{"formula": "Y3O2F5", "sg": "Pnma, no. 62", "xc": "r²SCAN", "electron mass parallel to the b-axis [m_e]": 0.83, "electron effective mass along the c axis [m_e]": 0.85, "effective electron mass in the a direction [m_e]": 0.86}
{"formula": "SrZnCmRuO6", "sg": "Pc, no. 7", "xc": "r²SCAN", "electron band mass [m_e]": 3.90}
{"formula": "C15H18F2O4", "sg": "P2_1, no. 4", "xc": "r²SCAN+rVV10", "effective electron mass in the a direction [m_e]": 12, "electron mass parallel to the b-axis [m_e]": 16}
{"formula": "ScSeS", "sg": "P2_1, no. 4", "xc": "r²SCAN", "closest Sc–S contact distance [Å]": 2.51, "nearest-neighbour Se–Se distance [Å]": 2.59}
{"formula": "Au4Al", "sg": "P213", "xc": "r²SCAN", "Au-5d N(EF) per eV per Au atom": 0.082, "Al-3p N(EF) per eV per Al atom": 0.39}
{"formula": "Zr6NiBi2", "sg": "P-62m, no. 189", "xc": "r²SCAN", "closest Zr–Ni contact distance [Å]": 2.62, "closest Zr–Bi contact distance [Å]": 3.05}
{"formula": "Sr2NiIr2", "sg": "Immm", "xc": "r²SCAN", "perceptual lightness L*": 75, "colour parameter a*": 2, "b* (CIELAB color)": 1, "chroma in the CIE L*a*b* colour space": 2}
{"formula": "C13H18N2O5", "sg": "P2_1, no. 4", "xc": "r²SCAN+rVV10 shifted to the HSE06 gap", "direct absorption edge (α = 1 μm⁻¹) [eV]": 4.71, "calculated absorption onset relative to the band gap [eV]": 0.02, "direct absorption edge (α = 10 μm⁻¹) [eV]": 4.75, "direct absorption coefficient at 589 nm [per μm]": 0.00, "ideal PCE at 0.5 μm absorber thickness (direct transitions only) [%]": 0.0}